DFT results

- oxygen-vacancy–nitrogen complex near the interface of an amorphous SiO₂ film on amorphous InGaZnO₄, in the amorphous InGaZnO₄, 1.3 Å away from interface 1: r2SCAN meta-GGA (remark: one site in one model; the glass itself may hold the carrier; the same calculation in HSE06 missed its lab check) transition level above valence band of amorphous InGaZnO4 (0/-1) 1.31 eV
- oxygen-vacancy–nitrogen complex near the interface of an amorphous Al₂O₃ film on amorphous InGaZnO₄, in the amorphous InGaZnO₄, 1.5 Å away from interface 1: HISS (remark: one site in one model; the passivant doesn't stay bonded at the defect; the defect moves or rebonds away from this site; a nearby site is lower; a lower state of another sort isn't counted; its depth differs with its charge; the same calculation in HSE06 missed its lab check) transition level above valence band of amorphous InGaZnO4 (+4/+3) 1.97 eV